When a neutral Ge vacancy in NbRu3Ge2 (P4/mmm) (24-atom cell, from the pure elements) is calculated with LAK (remark: doubtful: it includes the strain energy of another functional's geometry), the formation energy is 0.77 eV.